[r2SCAN meta-GGA] Si in Fd-3m, interstitial Cr at the Frank partial of vacancy type, Burgers vector 1/3⟨111⟩, line along ⟨110⟩, fault plane (111), core structure: 5/7 ring, with every atom fourfold, one defect per 15.4 Å of line: distance from Cr to its nearest atom (at the core, charge +1) = 2.50 Å, Löwdin charge of Cr (at the core, charge +1) = 0.73 e, Hirshfeld moment of Cr (at the core, charge +1) = 3.54 μB, distance of its best site from the core's centre (charge +1) = 2.1 Å, excess Voronoi volume of its best site in the clean core (charge +1) = 5.0 %
[DFT (PBEsol)] Ag in Fm-3m, No. 225, substitutional Cr (Ag site) at the 1/2⟨110⟩ dislocation of edge character, Burgers vector b = 1/2⟨110⟩, ξ = ⟨112⟩, glide on (111), linear defect density of 1 per 9.9 Å: distance from Cr to its nearest atom (in the bulk) = 2.85 Å, Löwdin charge of Cr (in the bulk) = 0.24 e, Hirshfeld moment of Cr (in the bulk) = 3.73 μB